orthorhombic PbSrO3 (Pnma, orthorhombic), species: O2, start: crystal by PBE => energy to give off O2 1.14 eV per molecule, mass that the first step gives off as O2 2.3 %
Ba2MgOsO6 (Fm-3m) by r2SCAN => energy to give off O2 5.07 eV per molecule, mass that the first step gives off as O2 1.4 %
Rb3MnO4 (P21/m) by r2SCAN+U => energy to give off O2 5.53 eV per molecule, mass that the first step gives off as O2 4.3 %
triclinic PbNaRb3O4 (P-1, triclinic) by r2SCAN (remark: the crystal is unstable) => energy to give off O2 3.22 eV per molecule
Na2CaPbO4 (C2/m) by r2SCAN (remark: the crystal is unstable) => energy to give off O2 3.14 eV per molecule
monoclinic FeNa2O3 (C2, monoclinic), species: O2 by r2SCAN => energy to give off O2 2.27 eV per molecule, mass that the first step gives off as O2 3.6 %
SrAgO2 (P4/mmm) by r2SCAN => energy to give off O2 1.29 eV per molecule, mass that the first step gives off as O2 3.5 %
trigonal CrCs2O4 (P-3m1, trigonal) by r2SCAN (remark: the crystal is unstable) => energy to give off O2 5.58 eV per molecule
tetragonal CuBiNdO4 (I4mm, tetragonal) by vdW-DF3-opt2 (remark: the crystal is unstable) => energy to give off O2 2.67 eV per molecule
monoclinic CuNaO2 (C2/m, monoclinic) by r2SCAN => energy to give off O2 2.55 eV per molecule, mass that the first step gives off as O2 6.7 %
perovskite NiGdO3 (Pnma, orthorhombic) by r2SCAN => energy to give off O2 2.67 eV per molecule, mass that the first step gives off as O2 3.0 %
K2O2 (Cmce) by r2SCAN => energy to give off O2 2.44 eV per molecule, mass that the first step gives off as O2 14.5 %
double perovskite BiLuBa2O6 by r2SCAN+rVV10 => energy to give off O2 4.32 eV per molecule, mass that the first step gives off as O2 2.1 %
LiNbO3-type PbZnO3 (R3c) by r2SCAN (remark: the crystal is unstable) => energy to give off O2 0.34 eV per molecule
Sr2OsO5 (C2/m) by r2SCAN => energy to give off O2 3.84 eV per molecule, mass that the first step gives off as O2 3.6 %
LiTlCd2O4 (Cm) by a search for the first decomposition (r2SCAN), in part estimated by learned potentials (remark: the crystal is unstable) => energy to give off O2 0.32 eV per molecule
double perovskite Ba2ScTaO6 (Fm-3m) by r2SCAN => energy to give off O2 11.17 eV per molecule, mass that the first step gives off as O2 8.0 %
monoclinic Ac3AuO6 (P2/m, monoclinic) by r2SCAN => energy to give off O2 2.33 eV per molecule, mass that the first step gives off as O2 2.5 %
Mg5Ni2O8 (Immm), species: O2 by r2SCAN => energy to give off O2 1.66 eV per molecule, mass that the first step gives off as O2 3.3 %
orthorhombic RhSr2O4 (Cmce, orthorhombic) by r2SCAN => energy to give off O2 3.30 eV per molecule, mass that the first step gives off as O2 1.6 %
monoclinic NiLiO2 (C2/m, monoclinic) by r2SCAN (remark: the crystal is unstable) => energy to give off O2 3.11 eV per molecule
tetragonal FeNd2BaO5 (I4/mcm, tetragonal) by r2SCAN+U (remark: the crystal is unstable) => energy to give off O2 6.22 eV per molecule
monoclinic RhLa2NaO6 (P21/c, monoclinic), species: O2 by r2SCAN => energy to give off O2 1.49 eV per molecule, mass that the first step gives off as O2 1.6 %
Ba3CoO5 (I4/mcm) by a search for the first decomposition (r2SCAN+U), in part estimated by learned potentials => energy to give off O2 3.45 eV per molecule, mass that the first step gives off as O2 2.9 %
åkermanite-type CoSr2Si2O7, species: O2 by r2SCAN+U => energy to give off O2 5.34 eV per molecule, mass that the first step gives off as O2 4.0 %
Ra3FeO5 (I4/mcm) by r2SCAN (remark: the crystal is unstable) => energy to give off O2 4.80 eV per molecule
BaAgO2 (P4/mmm) by r2SCAN => energy to give off O2 1.36 eV per molecule, mass that the first step gives off as O2 2.9 %
monoclinic BiLaBa2O6 (C2/m, monoclinic) by r2SCAN+rVV10 => energy to give off O2 3.85 eV per molecule, mass that the first step gives off as O2 2.2 %
tetragonal CuBa2NaO4 (P4/mmm, tetragonal) by r2SCAN (remark: the crystal is unstable) => energy to give off O2 3.09 eV per molecule
Sr2CrOsO6 (R-3) by r2SCAN => energy to give off O2 4.68 eV per molecule, mass that the first step gives off as O2 6.2 %
rhombohedral BiYbBa2O6 (R-3, rhombohedral) by r2SCAN => energy to give off O2 3.97 eV per molecule, mass that the first step gives off as O2 2.1 %